DFT results

GW (G₀W₀@r²SCAN) gives RbCuF6 (space group R-3) a theoretical bandgap of 4.05 eV. r²SCAN predicts that B$_{5}$AlN$_{4}$P$_{2}$ (space group R3) (+1% (0001) biaxial strain) has an average volume per atom of 9.1 Å^3/atom. vdW-DF-C09 predicts that Nb$_{4}$TiC$_{4}$ (space group I4/m) (+2% [110] uniaxial strain, lateral dimensions fixed) has an electronic DOS in a window of about ±0.2 eV centered on the Fermi energy of 0.488 states/eV per atom. r²SCAN predicts that FeNiCo16 (space group C2/m) has an electronic DOS in a window of about ±0.4 eV centered on the Fermi energy of 0.782 states/eV per atom, a spin polarisation in the vicinity of the Fermi level of -68.04 % and a max. atomic spin moment m$_{s}$ of 2.942 μ_B. SevenNet-l3i5 (machine-learned potential) predicts that ordered PbSe$_{0.25}$S$_{0.25}$Te$_{0.5}$ (space group I-4) (remark: without LO-TO splitting) has a highest Γ-point phonon frequency of 146 cm^-1. HSE06 predicts that ZrLa$_{2}$O$_{2}$ (space group I4/mmm) has a theoretical bandgap of 0.00 eV. r²SCAN predicts that GeSi$_{13}$ (space group Cm) (+1.6% [010] uniaxial strain, lateral dimensions fixed) has an average distance from each atom to its closest neighbor of 2.363 Å, a minimum first-shell distance around Ge of 2.404 Å and a maximum distance from Ge to its first-shell neighbors of 2.405 Å. r²SCAN gives ordered Si$_{0.5}$Sn$_{0.5}$ (space group P6$_{3}$mc) a ΔH$_{f}$ of 0.16 eV atom⁻¹. r²SCAN predicts that TlCdCsP$_{2}$ (space group C2/m) has a ΔH$_{f}$ of -0.23 eV atom⁻¹. r²SCAN+D3(BJ) predicts that C8O4Se2 (space group Pca21) has an electron band mass of 2.72 m₀. HSE06 predicts that KHI$_{2}$ (space group R-3m) has an average volume per atom of 47.2 Å^3/atom. SevenNet-l3i5+D3(BJ) (machine-learned potential) gives Sc2CI2 (space group P-3m1) an average volume per atom of 22.2 Å^3/atom.